First-principles data

When Be on Si's site next to P on Si's site in 4H-SiC (P63mc) (4H polytype, charge 0, C1 symmetry, atom: the defect's P, with 4 C as neighbours) is calculated with r²SCAN, the Einstein frequency along the stiffest axis (all other atoms fixed) is 534 cm⁻¹, the Einstein wavenumber along the intermediate principal axis (all other atoms fixed) is 514 cm⁻¹ and the lowest principal Einstein frequency of the atom with the rest of the lattice held fixed is 496 cm⁻¹.